| Crystal | Case | Theory | Remark | Result |
|---|---|---|---|---|
| a bilayer of α-In2Se3-type Ga2Se3 (fourfold side down) midway between AbBcA BcCaB and AbBcA CaAbC stacking | sites lettered from the bottom, anions in capitals | HSE06-D3(BJ) on r2SCAN+rVV10 geometries | not checked against measurements | electrostatic potential of the top vacuum region relative to the bottom one -2611.0 mV |
| gaseous BeCl2 | name: beryllium dichloride | binary-encounter-Bethe (BEB) theory on Hartree-Fock orbitals with an ωB97M-V threshold | not checked against measurements | electron-impact TICS at 15 eV 0.802 Å²; electron-impact TICS at 20 eV 2.90 Å²; electron-impact TICS at 30 eV 5.49 Å²; electron-impact TICS at 50 eV 7.50 Å²; electron-impact TICS at 70 eV 7.81 Å²; electron-impact TICS at 100 eV 7.46 Å² |